Computed values

single-atom Y on a suspended graphene monolayer with a 21.8° misorientation tilt grain boundary built from pentagons and heptagons (at its final position after adsorption) was studied in r2SCAN+rVV10 (remark: the spin state depends on the k-mesh), where its Hirshfeld-partitioned spin magnetization on Y equals 0.60 Bohr magnetons and its total magnetisation equals 0.98 Bohr magnetons.